{"formula": "YMg₂P₂", "sg": "P3̄m1", "xc": "r2SCAN", "width of hyperbolic range [eV]": 0.98, "mean interband ε2 from 800 to 2500 nm": 3.5}
{"formula": "Ca2Mg3Sn4", "sg": "Cmce", "xc": "r2SCAN", "width of hyperbolic range [eV]": 0.00, "mean interband ε2 from 800 to 2500 nm": 45}
{"formula": "Sn₅As₄S", "sg": "I4/mmm", "xc": "r2SCAN", "width of hyperbolic range [eV]": 0.00, "mean interband ε2 from 800 to 2500 nm": 37}
{"formula": "yttrium tetraboride (YB₄)", "sg": "P4/mbm", "xc": "r2SCAN", "width of hyperbolic range [eV]": 0.00, "mean interband ε2 from 800 to 2500 nm": 28}
{"formula": "RuCuZn₄", "sg": "Cmmm", "xc": "r2SCAN", "width of hyperbolic range [eV]": 0.00, "mean interband ε2 from 800 to 2500 nm": 20}
{"formula": "Ti₈Nb", "sg": "I4/mmm", "xc": "r2SCAN", "width of hyperbolic range [eV]": 0.00, "mean interband ε2 from 800 to 2500 nm": 33}
{"formula": "Hf₂Zn₂Al", "sg": "P4/mbm", "xc": "r2SCAN", "width of hyperbolic range [eV]": 0.00, "mean interband ε2 from 800 to 2500 nm": 29}
{"formula": "La₂SI₂", "sg": "R3̄m", "xc": "r2SCAN+rVV10", "width of hyperbolic range [eV]": 0.87, "mean interband ε2 from 800 to 2500 nm": 15}
{"formula": "Hf4CuInC2", "sg": "P-6m2", "xc": "r2SCAN", "width of hyperbolic range [eV]": 0.00, "mean interband ε2 from 800 to 2500 nm": 32}
{"formula": "Hf₂Zr₃N₄", "sg": "P3̄m1", "xc": "r2SCAN", "width of hyperbolic range [eV]": 0.00, "mean interband ε2 from 800 to 2500 nm": 46}
{"formula": "Ba2Au6Si3", "sg": "P-62m", "xc": "r2SCAN", "width of hyperbolic range [eV]": 0.00, "mean interband ε2 from 800 to 2500 nm": 30}
{"formula": "CaAg₂Au₄Sn", "sg": "R3̄m", "xc": "r2SCAN", "width of hyperbolic range [eV]": 0.00, "mean interband ε2 from 800 to 2500 nm": 52}
{"formula": "Sc₂MgAu₄In", "sg": "R3̄m", "xc": "r2SCAN", "width of hyperbolic range [eV]": 0.00, "mean interband ε2 from 800 to 2500 nm": 41}
{"formula": "RhPd2In6", "sg": "P-3m1", "xc": "r2SCAN", "width of hyperbolic range [eV]": 0.00, "mean interband ε2 from 800 to 2500 nm": 20}
{"formula": "Y₂ScRh₃", "sg": "P4/mmm", "xc": "r2SCAN", "width of hyperbolic range [eV]": 0.00, "mean interband ε2 from 800 to 2500 nm": 34}
{"formula": "In₂Ga₄Sn", "sg": "Cmmm", "xc": "r2SCAN", "width of hyperbolic range [eV]": 0.00, "mean interband ε2 from 800 to 2500 nm": 109}
{"formula": "NbCuZn", "sg": "P2₁/m", "xc": "r2SCAN", "width of hyperbolic range [eV]": 0.00, "mean interband ε2 from 800 to 2500 nm": 48}
{"formula": "Tb₂Ni₃B₆", "sg": "Cmmm", "xc": "r2SCAN", "width of hyperbolic range [eV]": 0.00, "mean interband ε2 from 800 to 2500 nm": 37}
{"formula": "Y₃Cu₂Zn₇", "sg": "R3̄m", "xc": "r2SCAN", "width of hyperbolic range [eV]": 0.00, "mean interband ε2 from 800 to 2500 nm": 47}
{"formula": "YHf4S8", "sg": "R-3m", "xc": "r2SCAN", "width of hyperbolic range [eV]": 0.64, "mean interband ε2 from 800 to 2500 nm": 3.8}
{"formula": "Mg₈PdIn₂", "sg": "Immm", "xc": "r2SCAN", "width of hyperbolic range [eV]": 0.00, "mean interband ε2 from 800 to 2500 nm": 37}
{"formula": "Sr5Mg4Al", "sg": "P4/mmm", "xc": "r2SCAN", "width of hyperbolic range [eV]": 0.00, "mean interband ε2 from 800 to 2500 nm": 19}
{"formula": "MgPt₂In₄", "sg": "R3̄m", "xc": "r2SCAN", "width of hyperbolic range [eV]": 0.00, "mean interband ε2 from 800 to 2500 nm": 46}
{"formula": "La₂YCu₂Ga₂", "sg": "R3̄m", "xc": "r2SCAN", "width of hyperbolic range [eV]": 0.00, "mean interband ε2 from 800 to 2500 nm": 43}
{"formula": "V₃Pd₄", "sg": "P6/mmm", "xc": "r2SCAN", "width of hyperbolic range [eV]": 0.00, "mean interband ε2 from 800 to 2500 nm": 47}
{"formula": "LaZn4Ge3", "sg": "P4/mmm", "xc": "r2SCAN", "width of hyperbolic range [eV]": 0.00, "mean interband ε2 from 800 to 2500 nm": 43}
{"formula": "Sr₂Rh", "sg": "Pnma", "xc": "r2SCAN", "width of hyperbolic range [eV]": 0.00, "mean interband ε2 from 800 to 2500 nm": 18}
{"formula": "Y₂Au₄Ga₃Ge", "sg": "P4̄m2", "xc": "r2SCAN", "width of hyperbolic range [eV]": 0.00, "mean interband ε2 from 800 to 2500 nm": 27}
{"formula": "Ba₃Au₂Ga₂", "sg": "Immm", "xc": "r2SCAN", "width of hyperbolic range [eV]": 0.00, "mean interband ε2 from 800 to 2500 nm": 30}
{"formula": "Ca₂Rh₅Ge₄", "sg": "Fmmm", "xc": "r2SCAN", "width of hyperbolic range [eV]": 0.00, "mean interband ε2 from 800 to 2500 nm": 31}
{"formula": "Sr₃Au₂Sn", "sg": "P4/mmm", "xc": "r2SCAN", "width of hyperbolic range [eV]": 0.00, "mean interband ε2 from 800 to 2500 nm": 18}
{"formula": "HfPt₅Zn₄", "sg": "P4/mmm", "xc": "r2SCAN", "width of hyperbolic range [eV]": 0.00, "mean interband ε2 from 800 to 2500 nm": 28}